Simulation summary

Q: What does r2SCAN+D3(BJ)-ATM give for Ga2InB2P5(11-20) surface (space group R3m) (film 7.3 angstroms in thickness)?
A: The surface energy per unit area is 0.63 J/m².

Q: What does DFT-HSE06 give for GaMgNO(100) surface (space group Pca2_1) (film 8.4 angstroms in thickness)?
A: The computed E_gap is 2.85 eV.

Task: estimate the r2SCAN+SOC result for the (11-20) surface of VHf2TaC4 (space group R-3m) (4.7 Å film).
Answer: WF 3.90 eV

Q: What does DFT-r2SCAN give for the (100) surface plane of titanium manganese oxide TiMnO4 (space group I-4m2) (film 7.4 angstroms in thickness)?
A: The net spin moment is 0.50 μB/atom.

Task: estimate the DFT-PBEsol result for a neutral platinum-on-copper antisite (PtCu) (site 1 of 2) in Pt-Cu-Zn compound PtCu6Zn (space group P4/mmm) (32-atom host supercell, chemical potentials taken from the elemental phases).
Answer: E_form -0.25 eV

Task: estimate the PBEsol+SOC result for the thallium zirconium fluoride Tl2ZrF6 (space group P-3m1).
Answer: computed widest band gap in the vicinity of the Fermi level 4.644 eV and computed occupied-unoccupied gap 4.644 eV

Task: estimate the r2SCAN+SOC result for a neutral interstitial boron atom (B_{i}) in Ca-Pt-Al compound Ca2PtAl3 (space group P6_3/mmc) (36-atom simulation cell).
Answer: DOS within ~0.4 eV of EF 0.312 states/eV per atom

Task: estimate the DFT-PBEsol result for the (10-11) surface of Ti2PdCu2Zn2 (space group R-3m) (10.8 Å film).
Answer: DOS within ~0.2 eV of EF 0.801 states/eV per atom and largest on-site spin moment 0.467 μ_B

Task: estimate the DFT-HSE06 result for the (110) surface of Rb2Te5 (space group C2/m) (13.5 Å film).
Answer: computed Eg (direct) 1.558 eV

Task: estimate the DFT-r2SCAN result for a tin atom occupying an aluminum lattice site (SnAl) in cesium lithium aluminum chloride Cs2LiAlCl6 (space group P-3m1) (25% Sn substitution).
Answer: total spin magnetic moment of the cell 1 μ_B and largest on-site spin moment 0.306 μ_B

Task: estimate the DFT-r2SCAN result for a neutral In-on-Au antisite (next to 1 Au, 1 In and 6 Sn) in Au2InSn3 (space group P-6m2) (36-atom cell).
Answer: mean outward NN displacement Δr around the defect 0.128 Å and largest displacement of a host atom 0.182 Å

Q: What does BEEF-vdW give for a neutral interstitial lithium atom (Li_{i}) in RuPbTeO6 (space group P312) (27-atom host supercell, chemical potentials taken from the elemental phases) (remark: doubtful: it includes the strain energy of another functional's geometry)?
A: The E_form is -2.21 eV.

Task: estimate the SCAN+rVV10 result for a neutral bismuth-on-calcium antisite (BiCa) (site 2 of 2) in Ca-Au-Bi compound Ca8AuBi5 (space group I-4) (28-atom host supercell, chemical potentials taken from the elemental phases) (remark: doubtful: it includes the strain energy of another functional's geometry).
Answer: E_form 2.13 eV

Task: estimate the DFT-r2SCAN result for the copper silver lead telluride CuAg3Pb2Te6 (space group P1).
Answer: average volume per atom 33.4 A^3/atom

Task: estimate the optB86b-vdW result for Mn substituting for In in Ni3In (space group Pm-3m) (1 in 8) (remark: doubtful: the average over energy may be far from the value at the Fermi level itself, and can even change the other way).
Answer: electron spin polarization in an energy window around EF -15.56 %

Task: estimate the DFT-PBEsol result for a neutral vacancy on the germanium sublattice (VGe) (site 5 of 5) in Si6CGe5 (space group Pm) (24-atom simulation cell).
Answer: DOS within ~0.4 eV of EF 0.225 states/eV per atom